Within r2SCAN, a Ga atom (neighbours O at 1.81, 1.84 and 1.92 Å; H at 1.64 Å; nearest metal Zn at 3.05 Å; 1.64 Å from the defect) at an O vacancy holding two H (charge 0; as two H on metals; the missing O was bonded to 1 In, 1 Ga and 2 Zn; nearest metals Ga at 1.9 Å, Zn at 2.2 Å, In at 2.4 Å, Zn at 2.5 Å and Ga at 3.5 Å) in a-InGaZnO4 model prepared by cooling at 3 K/ps (remark: such values missed their lab check; a learned potential made the glass) is found to have a ⁷¹Ga quadrupolar coupling constant C_Q of -15.0 MHz and a quadrupole asymmetry parameter η of 0.28.